* aqueous Si-Si bond cleavage of SiF₂-Si by OH⁻ plus N(CH₃)₄⁺, ten-atom silicon cage capped with H, edge site, as on the (100) face (cluster model), associative route in 1 M pre-associated etchant with 3 extra explicit solvent waters: LC-ωPBE-D3(BJ)/SMD//B3LYP-D4 (remark: this method missed its lab check) Gibbs energy change ΔG for forming the prereaction complex from the separated reactants at 25 °C 27.5 kJ/mol, ΔG of the first intermediate (adduct) vs. separated reactants at 25 °C -59.0 kJ/mol, free energy of the second transition state (Si–Si bond breaking) with respect to the isolated reactants at 25 °C -21.8 kJ/mol, Gibbs energy of the 2nd intermediate with respect to the infinitely separated reactants at 25 °C (bond ruptured, new group attached to the centre) -29.3 kJ/mol, ΔG‡ for H transfer via TS3 measured from the separated reactants at 25 °C -31.2 kJ/mol, Gibbs free energy of the product complex relative to the separated reactants at 25 °C -146.2 kJ/mol
* hydrated HF and H₃O⁺ cleaving the Ge-Ge bond of Ge(GeH₃)₃-GeH₃, a cluster model of Ge, microsolvated with 3 more H2O, 1 mol/L etchant, pre-formed etchant complex, dissociative pathway: r2SCAN-D4/SMD//B3LYP-D4 (remark: this method missed its lab check) Gibbs energy change ΔG for forming the prereaction complex from the separated reactants at 25 °C 31.1 kJ/mol, Gibbs energy of the first transition state relative to the separated reactants (Ge-Ge breaks and 2 H transfers, 25 °C) 163.6 kJ/mol, Gibbs free energy of the intermediate (bond cleaved, nothing in its place) relative to the separated reactants at 25 °C 129.9 kJ/mol, G_rel of TS2 (Ge–F forming, 2 × H transfer, 25 °C, zero at isolated reactants) 129.9 kJ/mol, Gibbs free energy of the product complex relative to the separated reactants at 25 °C 48.8 kJ/mol
* aqueous Si(SiH₃)₃-H + HF₂⁻ reaction (Si-H cleavage, Si cluster model), extra explicit waters: 6, etchant: 1 M, mechanism: associative: LC-ωPBE-D3(BJ)/SMD//B3LYP-D4 (remark: this method missed its lab check) Gibbs energy change ΔG for forming the prereaction complex from the separated reactants at 25 °C 28.4 kJ/mol, Gibbs free energy of the first transition state (Si-F bond formation) relative to the separated reactants at 25 °C 84.7 kJ/mol, ΔG(separated reactants → intermediate adduct) at 25 °C 70.8 kJ/mol, G_TS2 − ΣG(isolated reactants) at 25 °C (cleavage of the Si–H bond accompanied by 2 H transfers) 100.9 kJ/mol, Gibbs free energy of the product complex relative to the separated reactants at 25 °C -20.3 kJ/mol
* HF attack on a GeH₂(SiH₃)-SiH₃ cluster representing SiGe with Ge–Si bond rupture in aqueous medium, 6 additional explicit water molecules, 1 M etchant, direct pathway without adduct formation: LC-ωPBE-D3(BJ)/SMD//B3LYP-D4 (remark: this method missed its lab check) Gibbs energy change ΔG for forming the prereaction complex from the separated reactants at 25 °C 24.6 kJ/mol, free energy of activation (ΔG‡) measured from the separate reactants for Ge-Si bond rupture accompanied by Ge-F bond formation and hydrogen transfer at 25 °C 179.2 kJ/mol, Gibbs free energy of the product complex relative to the separated reactants at 25 °C 37.2 kJ/mol
* HCl attack on a GaF₂(H₂O)-OGa(OH)₂(H₂O) cluster representing Ga₂O₃ with Ga–O bond rupture in aqueous medium, 3 extra explicit H2O, [preassociated etchant] = 1 M, via initial coordination of the entering group to the metal: ωB97M-V/C-PCM//B3LYP-D4 (remark: this method missed its lab check; includes the metal's uptake of water; the metal may hold too few waters; forms with a further bridge, which can be much lower, were left out) Gibbs energy change ΔG for forming the prereaction complex from the separated reactants at 25 °C -71.9 kJ/mol, Gibbs free energy of the first transition state (Ga-Cl bond formation) relative to the separated reactants at 25 °C -24.7 kJ/mol, G(intermediate) − G(separated reactants) at 25 °C (bond intact, new non-aqua ligand on the metal) -78.6 kJ/mol, Gibbs free energy change ΔG on going from the separated reactants to the second TS (Ga–O scission) at 25 °C -41.1 kJ/mol
* wet-etch step cleaving the Si-H bond of SiH(GeH₃)₂-H (SiGe cluster model) with OH⁻ and N(CH₃)₄⁺ in water, associative route in 1 M pre-associated etchant with 3 extra explicit solvent waters: LC-ωPBE-D3(BJ)/SMD//B3LYP-D4 (remark: this method missed its lab check) Gibbs energy change ΔG for forming the prereaction complex from the separated reactants at 25 °C 22.6 kJ/mol, Gibbs free energy of the first transition state (Si-O bond formation) relative to the separated reactants at 25 °C 50.9 kJ/mol, ΔG of the first intermediate (adduct) vs. separated reactants at 25 °C 32.6 kJ/mol, Gibbs energy of the 2nd intermediate with respect to the infinitely separated reactants at 25 °C (bond ruptured, new group attached to the centre) 56.1 kJ/mol, Gibbs free energy of the product complex relative to the separated reactants at 25 °C -51.8 kJ/mol
* reaction of the NH₂O⁻ ion with SiH(GeH₃)₂-H (a cluster model of SiGe) in water that breaks the Si-H bond, extra explicit waters: 3, etchant: 1 M, mechanism: associative: ωB97M-V/SMD//B3LYP-D4 (remark: this method missed its lab check) Gibbs energy change ΔG for forming the prereaction complex from the separated reactants at 25 °C 25.5 kJ/mol, ΔG(separated reactants → intermediate adduct) at 25 °C 0.9 kJ/mol, G_TS2 − ΣG(isolated reactants) at 25 °C (cleavage of the Si–H bond accompanied by 2 H transfers) 75.0 kJ/mol, Gibbs free energy of the product complex relative to the separated reactants at 25 °C -55.4 kJ/mol
* hydrolysis of the Si–O bond in the SiO₂ cluster model Si(OSiH₃)F₂-OSiH₃ by H2O in aqueous solution, A-type (associative) path, +1 explicit H2O, neat water: PBE0-D3(BJ)/SMD//B3LYP-D4 (remark: this method missed its lab check) Gibbs energy change ΔG for forming the prereaction complex from the separated reactants at 25 °C 24.1 kJ/mol, Gibbs free energy of the first transition state (Si-O bond formation) relative to the separated reactants at 25 °C 39.6 kJ/mol, ΔG of the first intermediate (adduct) vs. separated reactants at 25 °C 35.4 kJ/mol, Gibbs free energy of TS2 (2 H transfers) relative to the separated reactants at 25 °C 70.8 kJ/mol, relative Gibbs energy of the adduct INT2 (25 °C, separated reactants as zero) 46.7 kJ/mol, Gibbs energy ΔG of the Si–O bond-breaking transition state TS3 at 25 °C referenced to infinitely separated reactants 48.3 kJ/mol
* aqueous oxidation of the Ge-Ge bond of Ge(OGeH3)(GeH3)2-GeH3 (a cluster model of germanium under its native oxide) by H2O2, 3 additional explicit water molecules, 1 M etchant, single-step oxidation: PBE0-D3(BJ)/SMD//B3LYP-D4 (remark: this method missed its lab check) Gibbs energy change ΔG for forming the prereaction complex from the separated reactants at 25 °C 15.9 kJ/mol, Gibbs energy barrier ΔG‡ from separated reactants, Ge-Ge and O-O rupture with 2 Ge-O bonds formed, 25 °C 141.1 kJ/mol, Gibbs free energy of the product complex relative to the separated reactants at 25 °C -336.1 kJ/mol
* the aqueous cleavage of the Si-H bond of Si(SiH3)3-H (a cluster model of silicon) by water, 2 further explicit waters, in pure water, direct path with no adduct: PBE0-D3(BJ)/SMD//B3LYP-D4 (remark: this method missed its lab check) Gibbs energy change ΔG for forming the prereaction complex from the separated reactants at 25 °C 23.8 kJ/mol, free energy change at 25 °C from the separate reactants to the transition state for Si-O bond making, Si-H bond breaking and 3 H transfers 142.4 kJ/mol, Gibbs free energy of the product complex relative to the separated reactants at 25 °C -15.3 kJ/mol
* the aqueous oxidation of the Si-Si bond of SiF3-SiH3 (a cluster model of silicon) by H2O2 with HCl, 3 further explicit waters, etchant at 1 mol/L, its parts already together, multistep oxidation: PBE0-D3(BJ)/SMD//B3LYP-D4 (remark: this method missed its lab check) Gibbs energy change ΔG for forming the prereaction complex from the separated reactants at 25 °C 25.1 kJ/mol, ΔG(separated reactants → intermediate adduct) at 25 °C 48.4 kJ/mol, ΔG of the second saddle point relative to separated reactants, 2 new Si-O bonds, Si-Si and O-O bond rupture, 25 °C 55.9 kJ/mol, Gibbs free energy of the product complex relative to the separated reactants at 25 °C -493.6 kJ/mol
* the aqueous cleavage of the Si-Ge bond of Si(GeH3)(OH)2-GeH3 (a cluster model of SiGe) by HF2⁻, 6 further explicit waters, etchant at 1 mol/L, associative path: r2SCAN-D4/SMD//B3LYP-D4 (remark: this method missed its lab check) Gibbs energy change ΔG for forming the prereaction complex from the separated reactants at 25 °C 10.4 kJ/mol, Gibbs free energy of the first transition state (Si-F bond formation) relative to the separated reactants at 25 °C 47.7 kJ/mol, ΔG of the first intermediate (adduct) vs. separated reactants at 25 °C 26.3 kJ/mol, Gibbs free energy change ΔG on going from the separated reactants to the second TS (Si–Ge scission) at 25 °C 38.3 kJ/mol, Gibbs energy of the 2nd intermediate with respect to the infinitely separated reactants at 25 °C (bond ruptured, new group attached to the centre) 10.3 kJ/mol, ΔG‡ for H transfer via TS3 measured from the separated reactants at 25 °C 8.5 kJ/mol
* the aqueous cleavage of the Si-O bond of Si(CH3)2(OH)-OSiH3 (a cluster model of a low-k organosilicate) by H3PO4 with H3O⁺, 3 further explicit waters, etchant at 1 mol/L, its parts already together, direct path with no adduct: PBE0-D3(BJ)/SMD//B3LYP-D4 (remark: this method missed its lab check) Gibbs energy change ΔG for forming the prereaction complex from the separated reactants at 25 °C 12.5 kJ/mol, G(TS) − G(separated reactants) at 25 °C for forming Si-O, breaking Si-O and transferring 2 H 85.2 kJ/mol, Gibbs free energy of the product complex relative to the separated reactants at 25 °C 20.4 kJ/mol
* aqueous cleavage of the Si-O bond of Si(C(CH3)3)(OH)2-OSiH3 (a cluster model of a low-k film or a silane's monolayer) by acid hydrolysis with H3O⁺, extra explicit waters: 3, etchant: 1 M, mechanism: associative: ωB97M-V/SMD//B3LYP-D4 (remark: this method missed its lab check; probably too high, as the hydronium must stay beside the bond) Gibbs energy change ΔG for forming the prereaction complex from the separated reactants at 25 °C 30.1 kJ/mol, Gibbs free energy of the first transition state (Si-O bond formation and 2 H transfers) relative to the separated reactants at 25 °C 102.9 kJ/mol, ΔG(separated reactants → intermediate adduct) at 25 °C 96.7 kJ/mol, Gibbs free energy of the product complex relative to the separated reactants at 25 °C 49.9 kJ/mol
* the aqueous cleavage of the Si-O bond of SiF3-OSi(NH2)3 (a cluster model of silicon oxynitride) by H3PO4, 3 further explicit waters, etchant at 1 mol/L, associative path: ωB97M-V/SMD//B3LYP-D4 (remark: this method missed its lab check) Gibbs energy change ΔG for forming the prereaction complex from the separated reactants at 25 °C -3.2 kJ/mol, ΔG of the first intermediate (adduct) vs. separated reactants at 25 °C -26.9 kJ/mol, Gibbs free energy change ΔG on going from the separated reactants to the second TS (Si–O bond formation) at 25 °C -1.2 kJ/mol, relative Gibbs energy of the adduct INT2 (25 °C, separated reactants as zero) -26.8 kJ/mol, free energy of the third transition state (2 hydrogen transfers) relative to the isolated reactants at 25 °C -19.4 kJ/mol, Gibbs free energy of the third intermediate (adduct) relative to the separated reactants at 25 °C -33.4 kJ/mol
* aqueous reaction Si(NH₂)F₂-N(SiH₃)₂ + HF + HCl (Si–N cleavage, silicon nitride cluster model), associative route in 1 M pre-associated etchant with 3 extra explicit solvent waters: ωB97M-V/SMD//B3LYP-D4 (remark: this method missed its lab check) Gibbs energy change ΔG for forming the prereaction complex from the separated reactants at 25 °C 13.3 kJ/mol, ΔG of the first intermediate (adduct) vs. separated reactants at 25 °C -39.0 kJ/mol, Gibbs free energy of TS2 (Si–O bond formation with H transfer) relative to the separated reactants at 25 °C -34.6 kJ/mol, relative Gibbs energy of the adduct INT2 (25 °C, separated reactants as zero) -40.9 kJ/mol, Gibbs free energy of the third intermediate (adduct) relative to the separated reactants at 25 °C -93.1 kJ/mol, Gibbs free energy of the fourth transition state (H transfer) relative to the separated reactants at 25 °C -72.0 kJ/mol
* the aqueous cleavage of the Si-Si bond of Si(OH)3-Si(GeH3)3 (a cluster model of SiGe) by water, 3 further explicit waters, in pure water, direct path with no adduct: r2SCAN-D4/SMD//B3LYP-D4 (remark: this method missed its lab check) Gibbs energy change ΔG for forming the prereaction complex from the separated reactants at 25 °C -0.9 kJ/mol, Gibbs free energy of TS1 (Si–O formation, Si–Si cleavage and H transfer) relative to the separated reactants at 25 °C 73.0 kJ/mol, intermediate free energy referenced to the free reactants (bond broken, entering group bonded to the centre, 25 °C) 35.2 kJ/mol, TS2 free energy referenced to the free reactants (H-transfer step, T = 25 °C) 32.8 kJ/mol, Gibbs free energy of the product complex relative to the separated reactants at 25 °C -79.6 kJ/mol
* aqueous cleavage of the Si-C bond of Si(OH)-CH2 at a corner of the cage Si4(CH2)6, whose other corners bear H (a cluster model of SiC) by water, 3 further explicit H2O molecules, in water alone, dissociative path: LC-ωPBE-D3(BJ)/SMD//B3LYP-D4 (remark: this method missed its lab check) Gibbs energy change ΔG for forming the prereaction complex from the separated reactants at 25 °C 17.0 kJ/mol, Gibbs energy of the first transition state relative to the separated reactants (Si-C breaks and 3 H transfers, 25 °C) 205.9 kJ/mol, Gibbs free energy of the intermediate (bond cleaved, nothing in its place) relative to the separated reactants at 25 °C 113.8 kJ/mol, Gibbs free energy of the product complex relative to the separated reactants at 25 °C -49.3 kJ/mol
* aqueous hydrolysis of the silicon–nitrogen bond by H2O in silicon nitride modeled as the SiF₃-NHSiH₃ cluster, no added explicit waters, c(etchant) = 1 mol dm⁻³, via an associative pathway: ωB97M-V/C-PCM//B3LYP-D4 (remark: this method missed its lab check) Gibbs energy change ΔG for forming the prereaction complex from the separated reactants at 25 °C 12.9 kJ/mol, Gibbs free energy of the first transition state (Si-O bond formation and H transfer) relative to the separated reactants at 25 °C 103.8 kJ/mol, ΔG(separated reactants → intermediate adduct) at 25 °C -24.9 kJ/mol, Gibbs free energy change ΔG on going from the separated reactants to the second TS (Si–N scission) at 25 °C -9.1 kJ/mol, Gibbs free energy of the product complex relative to the separated reactants at 25 °C -13.7 kJ/mol
* reaction in which aqueous H₂O₂ retains its O–O bond while splitting the Ge–N bond of a GeF₃-NHGe(OH)₃ cluster mimicking an oxidized germanium nitride surface, extra explicit waters: 3, etchant: 1 M, mechanism: associative: ωB97M-V/SMD//B3LYP-D4 (remark: this method missed its lab check) Gibbs energy change ΔG for forming the prereaction complex from the separated reactants at 25 °C 22.0 kJ/mol, Gibbs free energy of the first transition state (Ge-O bond formation) relative to the separated reactants at 25 °C 31.1 kJ/mol, ΔG of the first intermediate (adduct) vs. separated reactants at 25 °C 2.5 kJ/mol, relative Gibbs energy of the adduct INT2 (25 °C, separated reactants as zero) -3.0 kJ/mol, free energy of the third transition state (2 hydrogen transfers) relative to the isolated reactants at 25 °C 9.4 kJ/mol, Gibbs free energy of the third intermediate (adduct) relative to the separated reactants at 25 °C -25.5 kJ/mol
* H₂O₂/HCl(aq) oxidation of GeH₃-H (Ge-H bond), 3 extra waters included explicitly, relative to the preassociated etchant at 1 M, single-step oxidation path: DLPNO-CCSD(T)/CBS//B3LYP-D4 plus ωB97M-V/SMD solvation (remark: this method missed its lab check) Gibbs energy change ΔG for forming the prereaction complex from the separated reactants at 25 °C 23.7 kJ/mol, transition-state free energy relative to infinitely separated reactants at 25 °C (Ge–O and H–O bonds form as Ge–H and O–O bonds break) 120.5 kJ/mol, Gibbs free energy of the product complex relative to the separated reactants at 25 °C -368.6 kJ/mol
* the aqueous cleavage of the Si-O bond of Si(OH)3-OSi(NH2)3 (a cluster model of silicon oxynitride) by H3PO4, 3 further explicit waters, etchant at 1 mol/L, associative path: PBE0-D3(BJ)/SMD//B3LYP-D4 (remark: this method missed its lab check) Gibbs energy change ΔG for forming the prereaction complex from the separated reactants at 25 °C -32.6 kJ/mol, Gibbs free energy of the first transition state (Si-O bond formation) relative to the separated reactants at 25 °C 20.7 kJ/mol, ΔG(separated reactants → intermediate adduct) at 25 °C 8.6 kJ/mol, Gibbs free energy ΔG at 25 °C of the second transition state, involving cleavage of the Si–O bond and 2 hydrogen transfers, referenced to infinitely separated reactants 37.6 kJ/mol, Gibbs free energy of the product complex relative to the separated reactants at 25 °C -22.7 kJ/mol
* aqueous oxidation of the Si-Si bond of SiH(OSiH3)(SiH3)-SiH3 (a cluster model of silicon's native oxide) by peracetic acid with HF, 3 extra explicit H2O, preassociated etchant at 1 mol/L, multistep oxidation: LC-ωPBE-D3(BJ)/SMD//B3LYP-D4 (remark: this method missed its lab check) Gibbs energy change ΔG for forming the prereaction complex from the separated reactants at 25 °C 21.1 kJ/mol, Gibbs free energy of the first transition state (Si-O bond formation and 3 H transfers) relative to the separated reactants at 25 °C 85.1 kJ/mol, ΔG(separated reactants → intermediate adduct) at 25 °C 82.1 kJ/mol, second transition-state free energy at 25 °C for silicon–oxygen bond formation with hydrogen transfer and cleavage of the Si–Si and O–O bonds, referenced to infinitely separated reactants 106.2 kJ/mol, Gibbs free energy of the product complex relative to the separated reactants at 25 °C -504.2 kJ/mol
* Ta–O bond cleavage in TaO(OH)₂-OTaO(OH)₂ (a cluster model of Ta₂O₅) by HF₂⁻ in aqueous solution, 4 additional explicit waters, etchant concentration 1 mol/L, via initial coordination of the entering group to the metal: ωB97M-V/C-PCM//B3LYP-D4 (remark: this method missed its lab check; includes the metal's uptake of water; the metal may hold too few waters; forms with a further bridge, which can be much lower, were left out) Gibbs energy change ΔG for forming the prereaction complex from the separated reactants at 25 °C -153.2 kJ/mol, Gibbs free energy of the first transition state (Ta-F bond formation) relative to the separated reactants at 25 °C -106.5 kJ/mol, Gibbs energy change at 25 °C from the separated reactants to the first intermediate (bond uncleaved, metal bearing a new group other than water) -192.7 kJ/mol, ΔG of the second intermediate vs. separated reactants (bond intact, new ligand other than H2O on the metal, 25 °C) -218.9 kJ/mol, free energy of the third transition state (2 hydrogen transfers) relative to the isolated reactants at 25 °C -164.2 kJ/mol, Gibbs free energy of the third intermediate (bond intact, new non-water ligand on the metal) relative to the separated reactants at 25 °C -201.6 kJ/mol